DFT-r2SCAN predicts that the (100) surface of Mo5Ge3 (space group I4/mcm) has a γ_surf of 1.7 J/m^2.